First-principles data

With r2SCAN+rVV10, we obtain for SrTe₃S₆ (space group Cmc2₁) a mh* along a of 0.43 m₀, a mh* (∥ c) of 0.66 m₀ and a hole effective mass along the b axis of 2.9 m₀.